Simulation summary

1. the gas-phase ion-pair formation e⁻ + Ti(NMe2)3(SMe) → Ti(NMe2)3⁺ + SMe⁻ + e⁻: PBE0-D3(BJ)//ωB97X-D3(BJ) (remark: not checked against measurements) thermochemical onset at 0 K 7.23 eV
2. In-Ga-O in the amorphous phase (In:Ga at. ratio 1:5), Ga atom (bonded to 4 O; 3.82 Å from the defect) at an O vacancy (charge 0; the missing O was bonded to 3 Ga; nearest metals Ga at 1.5 Å, Ga at 1.5 Å, Ga at 3.4 Å, Ga at 3.7 Å and Ga at 3.7 Å): HSE06 on r²SCAN geometries (remark: such values missed their lab check; a learned potential made the glass; includes a lasting rearrangement of the glass) ⁷¹Ga quadrupole coupling constant (C_Q) 23.7 MHz
3. Ga-Zn-O in the amorphous phase (Ga:Zn at. ratio 1:5), Zn atom (bonded to 4 O; 3.65 Å from the defect) at an O vacancy holding one H (charge -1; as H on metal; the missing O was bonded to 4 Zn; nearest metals Zn at 1.6 Å, Zn at 1.8 Å, Zn at 2.1 Å, Zn at 2.3 Å and Zn at 3.1 Å): r2SCAN (remark: not checked against measurements; a learned potential made the glass; it may ionize in a larger cell; metals trap two of the electrons, and in HSE06 such forms are almost never as stable as charge +1; without the cell's charged background, about 0.2 eV higher per unit of positive charge; with the core hole its sign may differ) initial-state Zn 1s core-level binding energy shift relative to the Zn average in the defect-free film -0.23 eV, Zn 1s binding energy shift in the initial-state approximation, relative to the same atom without the defect -0.26 eV
4. reaction Rh(EtCp)(cod)* → Rh(cyclo[CH2CH2CHCHCH2CHCHCH])(EtCp)* + H* on Rh(111) precovered with 1.3 (EtCp) per nm², 1.57 nm² cell, cod: 1,5-cyclooctadiene: RPBE//rev-vdW-DF2 (remark: any barrier to entering the layer is left out) transition-state energy relative to the gas-phase reactant 1.72 eV
5. gaseous GaCl2(dmp), name: dichloro(3-dimethylaminopropyl)gallium: binary-encounter-Bethe (BEB) theory on Hartree-Fock orbitals with an ωB97M-V threshold (remark: this method missed its lab check) maximum total electron ionization cross section σ_max 23.2 Å²
6. pristine W(110) slab, band of the antisymmetric C-H stretch of CH2 bonded to C and Ru (2 modes per cell) at the reacting site after the step Ru(dmbd)(CO)3 → Ru(dmbd)(CO)2* + CO* (dmbd = 2,3-dimethylbutadiene), 1.1 nm² cell: r²SCAN+rVV10 (remark: such values missed their lab check in r2SCAN+rVV10; the product may have lower forms) intensity-weighted harmonic frequency ΣI_iω_i/ΣI_i 3204 cm^-1, Morse-corrected vibrational frequency 3078 cm^-1, ν̃_harm with H replaced by ²H 2384 cm^-1
7. amorphous In-Ga-Zn oxide (In:Ga:Zn = 1:1:2), O atom (neighbours Zn at 1.98 Å (which has 4 O), Zn at 2.00 Å (4 O), In at 2.15 Å (5 O), In at 2.25 Å (6 O); 2.56 Å from the defect) at an O vacancy (charge 0; the missing O was bonded to 1 In and 2 Zn; nearest metals Zn at 1.6 Å, Zn at 1.6 Å, In at 2.1 Å, Zn at 2.8 Å and In at 3.0 Å): r²SCAN with a full core hole (remark: such values missed their lab check; a learned potential made the glass) change in oxygen K-edge X-ray absorption onset energy from that of the same atom without the defect -0.63 eV, change in oxygen K-edge X-ray absorption centroid energy from that of the same atom without the defect -0.20 eV
8. OH on (CH3)3CN-precovered Mo(321) (3.0 (CH3)3CN/nm²), 1.67 nm² cell: RPBE//rev-vdW-DF2 (remark: the same calculation in rev-vdW-DF2 missed its lab check on clean surfaces; the layer has a lower arrangement that the search missed; the search may have missed a lower arrangement of the layer; the clean surface's cell may differ in width) adsorption energy penalty vs. the clean surface (positive = weaker binding) 0.32 eV
9. the aqueous cleavage of the Si-Cl bond of Si(SiH3)3-Cl (a cluster model of silicon after a halogen's etch) by water, 1 further explicit water, in pure water, direct path with no adduct: DLPNO-CCSD(T)/CBS//B3LYP-D4 plus ωB97M-V/SMD solvation (remark: this method missed its lab check; no saddle was found, so a constrained structure stands in for it) relative free energy of the TS (Si-O formation, Si-Cl cleavage and H transfer, separated reactants = 0, 25 °C) 98.6 kJ mol⁻¹
10. pristine m-HfO2(-111) surface, band of the antisymmetric deformation of CH3 bonded to Si (mixed with the umbrella of CH3 bonded to N; 4 modes per cell) at the reacting site after the step SiMe2(NMe2)2 → SiMe2(NMe2)* + NMe2*, 1.3 nm² cell: r²SCAN+rVV10 (remark: not checked against measurements; the product may have lower forms) IR intensity per cell with the field normal to the surface 3.1 km/mol
11. pristine (110) facet of Ta, ordered monolayer of the carboxylic acid C12H24O2 (R-COOH → RCOO* + ½ H2, R = undecyl), 5.21 molecules per nm², 2 per cell: BEEF-vdW on rev-vdW-DF2 geometries (remark: not checked against measurements) work function Φ of the uncoated substrate 5.01 eV
12. In-Ga-O in the amorphous phase (In:Ga at. ratio 3:1), O atom (bonded to 3 In and 1 Ga; 2.39 Å from the defect) at an O vacancy (charge +2; the missing O was bonded to 2 In and 2 Ga; nearest metals Ga at 2.2 Å, Ga at 2.3 Å, In at 2.3 Å, In at 2.4 Å and Ga at 3.6 Å): LAK on r²SCAN geometries (remark: such values missed their lab check; a learned potential made the glass) C_Q (e²qQ/h) of ¹⁷O 3.98 MHz